Simulation summary

* monoclinic HfTeSe4 (P2/m), two-dimensional crystal, 4 layers: r2SCAN+D3(BJ) electron effective mass 0.17 m_e
* monoclinic Mn2GeBr6 (C2/m), two-dimensional crystal, 1 layer: HISS electron effective mass 0.45 m_e
* rhombohedral AgBC4P3N (R3m): DFT-r2SCAN (remark: doubtful) electron effective mass 1.90 m_e
* tetragonal potassium manganese chloride (KMnCl3) (P4/mbm): DFT-r2SCAN (remark: not the ground state; doubtful) electron effective mass 1.32 m_e
* trigonal GaSiO3 (P-31m): DFT-HSE06 electron effective mass 0.38 m_e
* Ca3V2O8 (R-3m): DFT-PBEsol electron effective mass 2.05 m_e
* rhombohedral LaH2Cl (R-3m): HISS electron effective mass 1.84 m_e
* triclinic Mg2Pb6Te5SSe2 (P1): DFT-r2SCAN (remark: doubtful) electron effective mass 0.24 m_e
* rhombohedral LaY3Hf4O14 (R-3m): DFT-PBEsol electron effective mass 0.65 m_e
* cubic CsKSiH6 (F-43m): MS-B86bl electron effective mass 0.47 m_e
* AlGaPbBr6 (R3): r2SCAN+D3(BJ) electron effective mass 2.03 m_e
* hexagonal barium gallate (BaGa2O4) (P6322): WC electron effective mass 0.35 m_e